According to r2SCAN+U, TiV2O4 (space group Fd-3m) has a formation energy of -2.69 eV atom⁻¹.
At the DFT (r2SCAN) level, CaMo3P (space group No. 164) shows a formation energy of -0.47 eV atom⁻¹.
According to r2SCAN+U, MnScMoO4 (space group Imma) has a formation energy of -2.69 eV atom⁻¹.
According to DFT (r2SCAN), TiMoAl6 (space group No. 123) has a formation energy of -0.40 eV atom⁻¹.
According to r2SCAN+rVV10, TiSeF8 (space group P-1) (no spin) has a formation energy of -2.75 eV atom⁻¹.
At the DFT (r2SCAN) level, Ca2CuIn (space group No. 8) shows a formation energy of -0.32 eV atom⁻¹.
According to r2SCAN+rVV10, LaSe2F (space group No. 74) has a formation energy of -2.30 eV atom⁻¹.
According to DFT (r2SCAN), Mg3Au (space group No. 223) has a formation energy of -0.30 eV atom⁻¹.
At the r2SCAN+rVV10 level, MnSnS2 (space group No. 164) shows a formation energy of -0.66 eV atom⁻¹.
At the r2SCAN+rVV10 level, CaHgGe (space group Pnma) shows a formation energy of -0.54 eV atom⁻¹.
At the DFT (r2SCAN) level, SrSc2O2 (space group No. 59) shows a formation energy of -2.49 eV atom⁻¹.
At the r2SCAN+rVV10 level, BiGaO2 (space group No. 1) shows a formation energy of -1.56 eV atom⁻¹.
At the DFT (r2SCAN) level, TaNb4Mn4P4 (space group No. 87) shows a formation energy of -0.79 eV atom⁻¹.
According to DFT (r2SCAN), YRhZnSi (space group No. 62) has a formation energy of -0.81 eV atom⁻¹.
According to r2SCAN+rVV10, Co2GaTaS6 (space group No. 119) has a formation energy of -0.77 eV atom⁻¹.
According to r2SCAN+rVV10, CuPCl (space group Cmcm) has a formation energy of -0.46 eV atom⁻¹.
In the lab, Bi2O3 (monoclinic, P21/c) shows a formation enthalpy of -574 kJ/mol (298 K). According to DFT (r2SCAN), Bi2O3 (bismuth(III) oxide) (space group No. 58) (without spin polarization) has a formation energy of -1.23 eV atom⁻¹.
As measured, ZrO2 (monoclinic, P21/c) has a formation enthalpy of -263.1 kcal/mol (298 K). According to DFT (r2SCAN), ZrO2 (space group I4/m) has a formation energy of -3.59 eV atom⁻¹.
According to r2SCAN+rVV10, AgSn2Bi3 (space group No. 44) has a formation energy of 0.18 eV atom⁻¹.
According to r2SCAN+rVV10, RuNF2 (space group No. 14) has a formation energy of -1.16 eV atom⁻¹.
At the r2SCAN+rVV10 level, Lu4O5 (space group No. 12) shows a formation energy of -3.55 eV atom⁻¹.
According to DFT (r2SCAN), MgBe7S8 (space group C2) has a formation energy of -1.24 eV atom⁻¹.
At the DFT (r2SCAN) level, Co4Ni3Pd (space group No. 38) shows a formation energy of 0.02 eV atom⁻¹.
At the r2SCAN+rVV10 level, CoP2 (cobalt diphosphide) (space group No. 58) shows a formation energy of -0.51 eV atom⁻¹.
At the r2SCAN+U level, Mo5O14 (space group No. 10) shows a formation energy of -1.91 eV atom⁻¹.
According to DFT (r2SCAN), Mg3Ru2In5 (space group No. 1) has a formation energy of -0.06 eV atom⁻¹.
At the DFT (r2SCAN) level, Ti3NbGe2 (space group No. 189) shows a formation energy of -0.66 eV atom⁻¹.
At the r2SCAN+rVV10 level, MnGeS3 (space group C2) shows a formation energy of -0.58 eV atom⁻¹.
According to DFT (r2SCAN), La3ScGe3 (space group C2/c) has a formation energy of -0.91 eV atom⁻¹.
At the r2SCAN+rVV10 level, Y2TaTe5 (space group P-1) shows a formation energy of -1.12 eV atom⁻¹.
According to DFT (r2SCAN), Mn3PdGa8 (space group No. 123) has a formation energy of -0.20 eV atom⁻¹.
According to r2SCAN+rVV10, YAlAs2 (space group No. 38) has a formation energy of -1.17 eV atom⁻¹.